Simulation summary

Within r²SCAN, Y12Si5S28 (P3) is found to have a density of 3.67 g/cm³, an energy above competing phases of 19 meV/atom and a cohesive energy of 5.30 eV/atom. As measured, Y6Si2.5S14 (alloy, Dy6Ge2.5S14 type, P63) has a density of 3.73 g/cm³ (X-ray density).

Within r²SCAN, RuMn4Si3 (P-31m) is found to have a density of 6.34 g/cm³, an energy above competing phases of 24 meV/atom, a cohesive energy of 4.57 eV/atom and a states at Fermi level of 0.34 per eV per atom.

Zr8Ge7OsO32 (I-4) was studied in r²SCAN, where its density equals 6.36 g/cm³ and its cohesive energy equals 6.28 eV/atom.

GaZn2CuS4 (I-42m) was studied in r²SCAN, where its density equals 4.27 g/cm³, its energy above competing phases equals 3 meV/atom and its cohesive energy equals 3.53 eV/atom.

Within r²SCAN, Pt2Mo-type Ni2V is found to have a density of 8.40 g/cm³, an energy above competing phases of -11 meV/atom, a cohesive energy of 4.86 eV/atom and a states at Fermi level of 0.82 per eV per atom.

Within r2SCAN+rVV10, LiKS (P4/nmm) is found to have a density of 2.04 g/cm³, an energy above competing phases of -51 meV/atom and a cohesive energy of 3.32 eV/atom.

Within r2SCAN+rVV10, Zr4GeC2 (Cmcm) is found to have a density of 6.73 g/cm³, an energy above competing phases of 41 meV/atom, a cohesive energy of 7.13 eV/atom and a states at Fermi level of 0.43 per eV per atom.

Be2Rh7Th3 (Cmmm) was studied in r²SCAN, where its density equals 11.78 g/cm³, its energy above competing phases equals 11 meV/atom, its cohesive energy equals 6.14 eV/atom and its states at Fermi level equals 0.42 per eV per atom.

Within r²SCAN, K2TeO4 (potassium tellurate) (Cmce) is found to have a density of 4.32 g/cm³ and a cohesive energy of 3.73 eV/atom.

Cu18Sc17TiO36 (P-3m1) was studied in r2SCANh, where its density equals 4.62 g/cm³ and its energy above competing phases equals 18 meV/atom.

AuK2Cs2 (P4/mmm) was studied in r²SCAN, where its density equals 2.53 g/cm³, its energy above competing phases equals 24 meV/atom, its cohesive energy equals 1.43 eV/atom and its states at Fermi level equals 0.53 per eV per atom.

Al2Hf5N3 (R-3m) was studied in r2SCAN+rVV10, where its density equals 11.17 g/cm³, its energy above competing phases equals 35 meV/atom, its cohesive energy equals 6.90 eV/atom and its states at Fermi level equals 0.34 per eV per atom.

Within r2SCAN+rVV10, LiBC4N4 (lithium tetracyanoborate) (P-43m) is found to have a density of 1.24 g/cm³, an energy above competing phases of 464 meV/atom and a cohesive energy of 5.82 eV/atom. As measured, it has a density of 1.228 g/cm³ (cubic, calculated from X-ray cell).

Within r²SCAN, Bi2SbTe (R-3m) is found to have a density of 8.42 g/cm³, an energy above competing phases of 98 meV/atom, a cohesive energy of 2.37 eV/atom and a states at Fermi level of 0.75 per eV per atom.

Within r2SCAN+rVV10, CuNaSe (P4/nmm) is found to have a density of 5.02 g/cm³, an energy above competing phases of 35 meV/atom and a cohesive energy of 3.37 eV/atom.

Ga15HfSe40 (P1) was studied in r2SCAN+rVV10, where its density equals 5.11 g/cm³, its energy above competing phases equals 61 meV/atom and its cohesive energy equals 3.35 eV/atom.

ZnCd2Te2Se (Imm2) was studied in r2SCAN+rVV10, where its density equals 5.74 g/cm³, its energy above competing phases equals 44 meV/atom and its cohesive energy equals 2.59 eV/atom.

Within r²SCAN, Al3RuTh2 (P6_3/mmc) is found to have a density of 8.82 g/cm³, an energy above competing phases of 51 meV/atom, a cohesive energy of 5.36 eV/atom and a states at Fermi level of 0.65 per eV per atom.

SnHgSe (Cmme) was studied in r2SCAN+rVV10, where its density equals 8.30 g/cm³, its energy above competing phases equals 43 meV/atom, its cohesive energy equals 2.58 eV/atom and its states at Fermi level equals 0.13 per eV per atom.

Within r2SCAN+rVV10, zinc-blende beryllium telluride is found to have a density of 5.03 g/cm³, an energy above competing phases of -460 meV/atom and a cohesive energy of 3.64 eV/atom. Experimentally, it has a density of 5.09 g/cm³ (zincblende, calculated (X-ray) density) and a cohesive energy of 661 kJ/mol (heats of formation).

Within r²SCAN, InPd3Ca3 (Cmcm) is found to have a density of 5.65 g/cm³, an energy above competing phases of 22 meV/atom, a cohesive energy of 3.71 eV/atom and a states at Fermi level of 0.44 per eV per atom.

Pd5Ni7 (C2/m) was studied in r²SCAN, where its density equals 10.32 g/cm³, its energy above competing phases equals 68 meV/atom, its cohesive energy equals 4.37 eV/atom and its states at Fermi level equals 0.92 per eV per atom.

Within r2SCAN+rVV10, hexagonal gallium telluride is found to have a density of 5.38 g/cm³, an energy above competing phases of -83 meV/atom and a cohesive energy of 3.18 eV/atom. Experimentally, GaTe (monoclinic, C2/m) has a density of 5.44 g/cm³.

Within r²SCAN, Y3ZrP4O16 (P1) is found to have a density of 4.56 g/cm³, an energy above competing phases of 106 meV/atom and a cohesive energy of 6.32 eV/atom.

Within r2SCAN+U, β-bismuth ferrite is found to have a density of 8.64 g/cm³ and an energy above competing phases of 23 meV/atom. In experiments on BiFeO3 (rhombohedral R3c), the density is 8.33 g/cm³ (powder, X-ray density, XRD Rietveld).

Within r²SCAN, FeTeSe (P213) is found to have a density of 6.55 g/cm³, an energy above competing phases of 136 meV/atom and a cohesive energy of 3.29 eV/atom.

Within r²SCAN, Ti16Hf16C31S (P4/mmm) (non-spin-polarized) is found to have a density of 9.03 g/cm³, a cohesive energy of 7.47 eV/atom and a states at Fermi level of 0.146 per eV per atom.

Within r²SCAN, Pt4Ni4Fe (I4/mmm) is found to have a density of 15.22 g/cm³, an energy above competing phases of -1 meV/atom, a cohesive energy of 5.31 eV/atom and a states at Fermi level of 0.56 per eV per atom.

GdB2O5H (P2_1/c) was studied in r²SCAN, where its density equals 3.98 g/cm³, its energy above competing phases equals 107 meV/atom and its cohesive energy equals 6.30 eV/atom.

Within r²SCAN, Cd2Ta3N (P4_132) is found to have a density of 13.93 g/cm³, an energy above competing phases of 198 meV/atom, a cohesive energy of 5.45 eV/atom and a states at Fermi level of 0.20 per eV per atom.

ordered Hf0.875Zr0.125O2 (P1) was studied in r2SCAN+rVV10, where its density equals 9.98 g/cm³, its energy above competing phases equals 14 meV/atom and its cohesive energy equals 7.94 eV/atom.

Within r2SCAN+rVV10, BeSiAsP (Cc) is found to have a density of 3.36 g/cm³, an energy above competing phases of 3 meV/atom and a cohesive energy of 4.20 eV/atom.